First-principles data

Crystal, Space group, Case, Functional, Calculated smallest direct gap [eV]
NbBr5, P-1, on the r2SCAN+rVV10 structure, G0W0 from r2SCAN, 3.08
SrZrO3 (strontium zirconium oxide), Pnma, using the r²SCAN-relaxed structure, "G0W0 from r2SCAN, plus r2SCAN's shift by spin-orbit coupling", 5.93
B11 Ba4 F1 O20, Cmc2_1, using the r²SCAN-relaxed structure, hybrid DFT (HSE06), 6.69
BiCdO2Cl, P21/m, on the r2SCAN+rVV10 structure, "G0W0 from r2SCAN, plus r2SCAN's shift by spin-orbit coupling", 4.64